Calculated properties

HLE17 predicts that BaMgOPo [P63mc] (+1% biaxial strain in the (0001) plane) has a calculated band-gap energy of 2.76 eV. r²SCAN predicts that AgBiO2 [P2_1/m, #11] has a static εr of 21.9. MACE-MPA-0 (machine-learned potential) predicts that Sr10MgCd [I4/mmm, #139] (on the lattice of Ca10MgCd) (remark: without LO-TO splitting) has an ω_max(Γ) of 200 cm⁻¹. HSE06 predicts that HfZrB4 [Pmmm, #47] has a calculated band-gap energy of 0.00 eV. PET-OMat-S (machine-learned potential) predicts that Li6YLuAs4 [C2/m, #12] (remark: without LO-TO splitting) has an ω_max(Γ) of 452 cm⁻¹. PBEsol+DMFT predicts that Zr2PdGe [P4/mmm] has a largest paramagnetic-state d-shell local moment at long times of 0.017 μB, a largest unscreened (instantaneous) d-shell local moment of 0.791 μB and a quasiparticle mass enhancement of 1.004. HSE06 predicts that Cs2LiSb [F-43m, #216] has a calculated density of 4.210 g/cm^3, a mean nearest-neighbour distance of 3.697 Å, a unit-cell parameter a of 8.538 Å and an average Cs-site bond length (8 nearest neighbors) of 3.697 Å. r²SCAN predicts that NiCuAs [P4/nmm, #129] (on the lattice of NiZnAs) has a mean nearest-neighbour distance of 2.437 Å and an average Cu-site bond length (10 nearest neighbors) of 2.702 Å. PBEsol gives Ba2Ag2SeTeF2 [P4mm] (+3% biaxial strain in the (100) plane) a wavenumber of the lowest-lying optical phonon at the Brillouin zone centre (negative if imaginary) of 37.62 cm⁻¹. r²SCAN predicts that GaAl5N6 [P3m1, #156] (remark: without LO-TO splitting) has an ω_max(Γ) of 878 cm⁻¹. MACE-MPA-0 (machine-learned potential) gives WPd4 [I4/m] (remark: without LO-TO splitting) an ω_max(Γ) of 200 cm⁻¹. r²SCAN gives GeO2 [Pna2_1, #33] (+0.5% uniaxial strain along [100]) a static εr of 5.1. As measured, unstrained GeO2 (phase not stated) has a static permittivity of 7.44 (in the basal plane, 298 K, infrared).